{"compound": "β-Ga2O3", "space_group": "C2/m", "system": "Zn on Ga's site next to interstitial H, charge +1, spin 1/2, on the Ga site with 4 O at a mean 1.84 Å, about C1 symmetry, nucleus: Ga with 4 O at 1.81 to 1.86 Å, 3.3 Å from the atom with the most spin", "method": "PBEsol on HSE06 geometries", "remark": "the isotropic part lacks core polarization", "⁶⁹Ga isotropic hyperfine coupling [MHz]": -28.6, "dipolar hyperfine coupling T(⁶⁹Ga) (A∥ = A_iso + 2T) [MHz]": 0.77}
{"compound": "wurtzite GaN", "space_group": "P6_3mc, #186", "system": "F-Mn pair (F_N–Mn_Ga), charge +2, spin 2, about Cs symmetry, nucleus: Ga with 4 N at 1.93 to 1.98 Å, 3.13 Å from the atom with the most spin, mean of 2 alike", "method": "r2SCAN on HSE06 geometries", "remark": "the isotropic part lacks core polarization; in a test radical the isotropic part was over 25% off the all-electron value", "⁶⁹Ga isotropic hyperfine coupling [MHz]": 11.0, "dipolar hyperfine coupling T(⁶⁹Ga) (A∥ = A_iso + 2T) [MHz]": 0.67}